First-principles data

single interstitial Re atom in a-W4N, relaxed from the largest voids, mean over sites; r²SCAN (remark: a learned potential made the glass); Bader charge of Re (at the easiest hop's saddle): -0.20 e; Bader volume of Re (at the easiest hop's saddle): 16.9 Å³; magnetic moment of Re (at the easiest hop's saddle): 0 μB; distance from Re to its nearest atom (at the easiest hop's saddle): 2.23 Å
Ni2Al3 (P-3m1, trigonal), Re_{Al}, the lowest of the inequivalent sites; r²SCAN; Bader charge of Re: -0.70 e; magnetic moment of Re: 0.4 μB; relaxation volume: 1.3 Å³; shortest Re-Ni distance: 2.41 Å; shortest Re-Al distance: 2.72 Å
Mo3Si (Pm-3n), Re on Si's site; r²SCAN; Bader charge of Re: -0.83 e; magnetic moment of Re: 0 μB; relaxation volume: 4.9 Å³; shortest Re-Mo distance: 2.76 Å
NbC (Fm-3m, cubic), vacancy-mediated Re diffusion, on Nb's site, paired with a vacancy of Nb; r²SCAN; Bader charge of Re (in the lowest state): 1.30 e; magnetic moment of Re (in the lowest state): 0 μB; relaxation volume (in the lowest state): -5.6 Å³; shortest Re-C distance (in the lowest state): 2.03 Å